Simulation summary

At the r2SCAN+D3(BJ) level, trigonal WZrS2Se2 in P3m1, trigonal shows a density of 6.438 g/cm³, a mean distance to the nearest neighbour of 2.530 Å, a lattice constant a of 3.419 Å, a lattice constant c of 12.67 Å and a mean distance from the Zr site to its 6 nearest neighbours of 2.590 Å.
Experiment gives unstrained SrSiO3 (hexagonal SrSiO3) a density of 3.65 g/cm³ (single crystal). At the r2SCAN meta-GGA level, cubic perovskite SrSiO3 (uniaxial [110] strain of -1.5%) shows a density of 5.583 g/cm³, a mean distance to the nearest neighbour of 1.969 Å, a shortest distance from Sr to its first shell of neighbours of 2.551 Å, a longest distance from Sr to its first shell of neighbours of 2.589 Å and a mean transverse strain of 0.312 %.
According to r2SCAN meta-GGA, Fr2AsOCl3F2 in Cm has a density of 4.519 g/cm³, a mean distance to the nearest neighbour of 2.331 Å, a lattice constant a of 9.912 Å, a lattice constant c of 7.282 Å, a β of the conventional cell of 132.7 ° and a mean distance from Cl to its nearest neighbour of 2.351 Å.
According to DFT (PBEsol), monoclinic Ag3Si in C2/m, monoclinic has a density of 9.018 g/cm³, a mean distance to the nearest neighbour of 2.685 Å, a lattice constant a of 7.291 Å, a lattice constant b of 8.383 Å, a lattice constant c of 5.576 Å and a β of the conventional cell of 130.5 °.
At the DFT (PBEsol) level, monoclinic Ba2PdPtTe2 in Pc, monoclinic shows a density of 8.160 g/cm³, a mean distance to the nearest neighbour of 2.932 Å, a lattice constant a of 6.497 Å, a lattice constant b of 6.498 Å, a lattice constant c of 8.650 Å and a β of the conventional cell of 112.1 °.
According to r2SCAN meta-GGA, orthorhombic Al2Sn2SeS3 in Fmm2, orthorhombic has a density of 3.959 g/cm³, a mean distance to the nearest neighbour of 2.455 Å, a lattice constant a of 6.123 Å, a lattice constant b of 11.68 Å, a lattice constant c of 10.95 Å and a mean distance from S to its 2 nearest neighbours of 2.276 Å.
According to r2SCAN meta-GGA, orthorhombic AlSe in Immm, orthorhombic has a density of 4.369 g/cm³, a mean distance to the nearest neighbour of 2.719 Å and a mean distance from Se to its 6 nearest neighbours of 2.721 Å.
According to HSE06 hybrid DFT, rhombohedral Ba4CaSe5 in R-3m, rhombohedral has a density of 4.762 g/cm³, a mean distance to the nearest neighbour of 3.232 Å, a lattice constant a of 4.592 Å, a lattice constant c of 56.38 Å and a mean distance from the Se site to its 6 nearest neighbours of 3.252 Å.